r2SCAN+rVV10 run on (110) surface of NiF2, reaction Ni* + F* + HNMe2(g) → Ni(NMe2)* + HF(g) at a top Ni atom (originally bonded to 5 F), 1.20 nm² cell (remark: not checked against measurements) finished: ligand-uptake reaction energy = 1.30 eV
r2SCAN+rVV10 run on α-AlF3(01-12) at its fivefold site, reaction Al(CF3COO)* + F* + CF3COOH(g) → Al(CF3COO)2* + HF(g) at a top Al atom (originally bonded to 5 F), 1.92 nm² cell (remark: not checked against measurements; a state may be metastable) finished: ligand-uptake reaction energy = 0.22 eV
rev-vdW-DF2//r2SCAN+rVV10 run on surface-fluorinated monoclinic HfO2(-111) (F coverage: 18.3 atoms/nm²), reaction Hf(NMe2)3* + F* + Ga(NMe2)3(g) → Hf(NMe2)4* + GaF(NMe2)2(g) at a top Hf atom (originally bonded to 6 F; already out on the surface, 6.3 Å from its lattice site), in a rebuilt form of the surface, 1.31 nm² cell (remark: not checked against measurements; includes a rearrangement of the surface; the surface has many rebuilt forms, and lower ones may exist; the surface is metastable, as it has a lower form) finished: ligand-uptake reaction energy = 0.28 eV
rev-vdW-DF2//r2SCAN+rVV10 run on amorphous ZrF4 (a-ZrF4), reaction Zr* + F* + Zn(C2H5)2(g) → Zr(C2H5)* + ZnF(C2H5)(g) at a top Zr atom (originally bonded to 6 F), 1.39 nm² cell (remark: not checked against measurements; one site of one small amorphous model) finished: ligand-uptake reaction energy = 0.97 eV